Simulation summary

Fr2PdH6 [Fm-3m], neutral H self-interstitial, 36-atom host supercell | PBEsol (remark: doubtful: two programs disagree under PBEsol) | largest on-site spin moment: 0.817 μ_B
Ba4Mg3Ag [P4/mmm], Pb dopant on a Mg site (14-fold site), on 1 of 12 sublattice sites | r2SCAN (remark: doubtful) | substitutional energy: -1.54 eV
Cr6MnFe [P4/mmm] | r2SCAN (remark: doubtful) | D(E) averaged from about 0.4 eV below to about 0.4 eV above EF: 0.765 states/eV per atom | DOS spin polarization near EF: 14.89 % | largest on-site spin moment: 3.438 μ_B
PtCu3 [I4/mmm] | PBEsol | D(E) averaged from about 0.4 eV below to about 0.4 eV above EF: 0.389 states/eV per atom
Cd7S2Te5 [R3m], neutral vacancy on the Te sublattice (site 4 of 5), 42-atom supercell, referenced to the pure elements | r²SCAN+D3(BJ)-ATM (remark: doubtful: it includes the strain energy of another functional's geometry) | formation energy: 2.88 eV
CaRuBN [P4/nmm] | HSE03 | D(E) averaged from about 0.4 eV below to about 0.4 eV above EF: 0.407 states/eV per atom
ordered InTe0.25Se0.5S0.25 [Pm] | LDA | cell volume per atom: 29.3 Å3/atom
RhTeCl, neutral Cl-on-Te antisite in a sheet, 36-atom host supercell | r2SCAN (remark: doubtful) | IP: 4.76 eV